DFT results

chi-WCo3, ε_biax = -1.2% in the (0001) plane
functional: PET-OMat-S (machine-learned potential)
strain energy: 5.816 meV/atom
mean in-plane normal stress in the tension-positive convention: -6.931 GPa

In7GaP2As6 (space group Pmm2, no. 25), ε_biax = +1% in the (001) plane
functional: PBEsol
strain energy: 1.163 meV/atom
mean in-plane normal stress in the tension-positive convention: 0.692 GPa